Computed values

## HfPdAgIn (No. 216)
DFT-PBEsol results
formation energy: -0.42 eV per atom

## BaPdSi3 (I4mm), (100) surface, 8.7 Å film
AM05 results
work function: 3.21 eV